Compound	Space group	Case	Theory	Remark	Result
NaCl-type KH	-	Cd_K defect	r2SCAN with HSE06 band edges	further charges may be stable	ZPL energy for hole capture by the -1 charge state 2.92 eV; structural relaxation energy after a defect of charge -1 captures a hole 1.52 eV; mean phonon energy of the q → q + 1 hole-capture transition with q = -1 54 meV; classical hole capture barrier (q = -1) 0.32 eV; Eem (radiative h⁺ capture, initial charge -1) 1.39 eV; full width at half maximum of the emission band at 300 K for hole capture at charge -1 0.76 eV
HfSiO4	I41/amd, #141	nearest-neighbor V_O–N_O pair	r2SCAN meta-GGA	-	transition level ε(3+/2+) measured from the VBM -0.10 eV; transition level ε(2+/+) measured from the VBM 1.14 eV; transition level ε(+/-) measured from the VBM 2.87 eV; transition level ε(-/3-) measured from the VBM 5.87 eV
(0001) MoZnN2 surface	P63mc, #186	top layer N, then Mo and, on the other side, top layer Zn, then N	r2SCAN meta-GGA	-	average surface energy 2.19 J/m²; tensile surface stress averaged over both faces and all in-plane directions 0.1 N/m
WO8P2	C2/m, #12	H_i defect	r2SCAN+rVV10 with HSE06 band edges	further charges may be stable	full width at half maximum of the emission band at 300 K for hole capture at charge 0 0.73 eV
wolframite-type VInO4	-	vanadium self-interstitial	r2SCAN with HSE06 band edges	further charges may be stable	transition level ε(2+/+) measured from the VBM 2.29 eV; transition level ε(2+/+) measured down from the CBM 0.75 eV
Zr5CuBi3	P63/mcm	(11-20) surface, ending in Bi over Zr, 2 Bi, 2 Zr and Zr4Cu2	r2SCAN meta-GGA	-	outward shift δz of outer Bi atoms with respect to mid-slab -0.45 Å
Ga2Y	P6/mmm, #191	neutral V_Y defect, Y-rich	r2SCAN meta-GGA	-	defect formation energy without geometry optimisation 4.12 eV
InGa7N8	Cm	Ga on In's site, in equilibrium with the phases into which the crystal would decompose	r2SCAN with HSE06 band edges	Its formation energy is below zero at every Fermi level, so either the crystal takes up this defect in bulk, or a competing phase that would limit it isn't listed	formation energy (charge 0, Fermi level at VBM) -0.55 eV
InLiK2As2	Cmce, #64	V_Li defect, in the growth that favours it most	r2SCAN+rVV10 with HSE06 band edges	-	formation energy (charge 0, Fermi level at VBM) 1.07 eV; formation energy (charge -1, Fermi level at VBM) 1.14 eV
CsCl-type RhHf	-	manganese dissolved at low concentration	r2SCAN meta-GGA	it replaces Hf; with a chemical potential of -0.45 eV for the replaced atom	heat of solution with respect to the pure elemental solute -0.16 eV
(151) In2Ba4O7 surface	Cmcm, #63	top layer a half-occupied layer of Ba, then InO2, from the bulk band edges	HSE06 hybrid DFT	-	E_vac − E_CBM 0.67 eV
(011) C18H12CuKN2O2 surface	P-1, #2	top layer H (out of COH), then H (out of CH2), C (out of CuC2NH), CH (out of C4H), C (out of CH2), N, 2 H (out of CH2), 3 C (out of C4H), CuCNH (out of CuC2NH), CH (out of CH2), C, 2 C, CO (out of COH) and C2H	r2SCAN+rVV10	-	specific surface energy 0.15 J/m²
InGaS3	Cmc21	N on S's site, site 4a at 0 0.28 0.24, in the growth that favours it most	r2SCAN+rVV10 with HSE06 band edges	-	midgap formation energy 2.06 eV
diamond (C)	-	Na_i defect	DD-RSH-CAM	further charges may be stable	ZPL energy for hole capture by the 0 charge state 4.08 eV; structural relaxation energy after a defect of charge 0 captures a hole 1.28 eV; mean phonon energy of the q → q + 1 hole-capture transition with q = 0 58 meV; lower bound to the Huang-Rhys S factor for hole capture at a centre in charge state 0 22.1; classical hole capture barrier (q = 0) 1.52 eV; Eem (radiative h⁺ capture, initial charge 0) 2.79 eV
TaTiSe	P4/nmm, #129	-	r2SCAN+rVV10	-	N(EF) including spin-orbit coupling 0.53 per eV per atom
(100) CdBeGe2As4 surface	I-4, #82	top layer a half-occupied layer of As, then As, from the bulk band edges	HSE06 hybrid DFT	-	E_vac − E_CBM 4.07 eV